First-principles data

When triclinic rhenium fluoride (ReF7) [P-1] is calculated with r²SCAN+rVV10, the density is 5.25 g/cm^3, the energy above the lowest-energy combination of other phases is -194 meV per atom and the cohesive energy is 4.04 eV atom⁻¹. Experimentally, ReF7 (phase not stated) has a density of 4.3 g/cm³.
When tetragonal sodium lutetium antimonide (Na3LuSb2) [P4_2/nmc] is calculated with r2SCAN meta-GGA, the density is 4.31 g/cm^3, the energy above the lowest-energy combination of other phases is 62 meV per atom and the cohesive energy is 2.83 eV atom⁻¹.
When Li3NiO3 [P312] is calculated with r2SCAN meta-GGA, the density is 3.57 g/cm^3, the energy above the lowest-energy combination of other phases is 158 meV per atom and the cohesive energy is 4.14 eV atom⁻¹.
We ran r2SCAN meta-GGA on RbNa3SnO3 [R-3] and found that its density is 2.95 g/cm^3, its energy above the lowest-energy combination of other phases is 0 meV per atom and its cohesive energy is 3.48 eV atom⁻¹.
We ran DFT (PBE) on rhombohedral thallium bismuth sulfide (TlBiS2) [R-3m] and found that its density is 7.11 g/cm^3, its energy above the lowest-energy combination of other phases is -33 meV per atom and its cohesive energy is 3.09 eV atom⁻¹.
When hexagonal Y-Fe-Co compound YFe2Co3 [P6/mmm] is calculated with r2SCAN meta-GGA, the density is 7.38 g/cm^3, the energy above the lowest-energy combination of other phases is 38 meV per atom, the cohesive energy is 4.74 eV atom⁻¹ and the DOS(EF) is 0.46 per eV per atom.
We ran DFT (PBE) on YCu4Al8 [I4/mmm] and found that its density is 4.65 g/cm^3, its energy above the lowest-energy combination of other phases is -5 meV per atom, its cohesive energy is 3.83 eV atom⁻¹ and its DOS(EF) is 0.28 per eV per atom.
We ran r²SCAN+U on tetragonal iron ruthenium oxide (FeRuO4) [I4_1md] and found that its density is 5.81 g/cm^3 and its energy above the lowest-energy combination of other phases is -19 meV per atom.
When trigonal Hf2NS2 [P-3m1] is calculated with r²SCAN+rVV10, the density is 8.34 g/cm^3, the energy above the lowest-energy combination of other phases is 139 meV per atom, the cohesive energy is 6.65 eV atom⁻¹ and the DOS(EF) is 0.21 per eV per atom.
When W2Re4C3 [Pbcn] is calculated with r2SCAN meta-GGA, the density is 17.60 g/cm^3, the energy above the lowest-energy combination of other phases is 328 meV per atom, the cohesive energy is 7.44 eV atom⁻¹ and the DOS(EF) is 0.52 per eV per atom.
When Sr2NiRuO6 [Fm-3m] is calculated with r²SCAN+U, the density is 5.95 g/cm^3, the energy above the lowest-energy combination of other phases is 12 meV per atom and the DOS(EF) is 0.42 per eV per atom.
When orthorhombic Cl2IW [Cmcm] is calculated with r²SCAN+U+rVV10, the density is 5.26 g/cm^3.
When tetragonal lithium zinc oxide (Li2Zn3O4) [P-4m2] is calculated with DFT (PBEsol), the density is 4.80 g/cm^3.
When tetragonal Cl9K4NTc2 [P4/mmm] is calculated with r²SCAN+rVV10, the density is 2.73 g/cm^3, the energy above the lowest-energy combination of other phases is 4 meV per atom and the cohesive energy is 3.75 eV atom⁻¹.
We ran r²SCAN+D4 on monoclinic BrIrSe [P2_1/m] and found that its density is 8.47 g/cm^3 and its energy above the lowest-energy combination of other phases is 42 meV per atom.
When Ag2PbO2 [C2/c] is calculated with DFT (PBE), the density is 8.07 g/cm^3, the energy above the lowest-energy combination of other phases is -7 meV per atom and the cohesive energy is 3.38 eV atom⁻¹.
We ran r2SCAN meta-GGA on tetragonal europium platinum cadmium germanide (EuPtCd2Ge) [I4mm] and found that its density is 9.62 g/cm^3, its cohesive energy is 3.36 eV atom⁻¹ and its DOS(EF) is 0.71 per eV per atom.
When perovskite AlCTi3 is calculated with DFT (PBE), the density is 4.15 g/cm^3, the energy above the lowest-energy combination of other phases is -17 meV per atom, the cohesive energy is 6.03 eV atom⁻¹ and the DOS(EF) is 0.57 per eV per atom.
When LiHf2Al3 [R-3m] is calculated with r2SCAN meta-GGA, the density is 7.22 g/cm^3, the energy above the lowest-energy combination of other phases is 47 meV per atom, the cohesive energy is 4.54 eV atom⁻¹ and the DOS(EF) is 0.34 per eV per atom.
We ran r²SCAN+rVV10 on triclinic AcCl3I [P-1] and found that its density is 5.00 g/cm^3, its energy above the lowest-energy combination of other phases is 61 meV per atom and its cohesive energy is 4.15 eV atom⁻¹.
We ran r²SCAN+rVV10 on Li2PtS2 [Immm] and found that its density is 5.04 g/cm^3 and its cohesive energy is 4.08 eV atom⁻¹.
We ran r2SCAN meta-GGA on cubic U-Ni-Bi compound U3Ni3Bi4 [I-43d] and found that its density is 12.82 g/cm^3, its energy above the lowest-energy combination of other phases is -41 meV per atom and its cohesive energy is 4.30 eV atom⁻¹.
We ran r²SCAN+rVV10 on hexagonal tantalum lead sulfide (TaPb7S2) [P-6m2] and found that its density is 10.52 g/cm^3, its energy above the lowest-energy combination of other phases is 25 meV per atom, its cohesive energy is 4.01 eV atom⁻¹ and its DOS(EF) is 0.40 per eV per atom.
We ran optB86b-vdW on LaBiOS2 [P4/nmm] and found that its density is 6.25 g/cm^3 and its energy above the lowest-energy combination of other phases is 1 meV per atom.